Computed values

| Crystal | Case | Theory | Remark | Bare-surface work function Φ$_0$ [eV] |
|---|---|---|---|---|
| adsorbate-free Cu(100) surface | ordered monolayer of the thiol C12H26S (R-SH → RS* + ½ H2, R = dodecyl), 5.26 × 10¹⁴ molecules/cm², 2 per cell | BEEF-vdW on rev-vdW-DF2 geometries | not checked against measurements | 4.74 |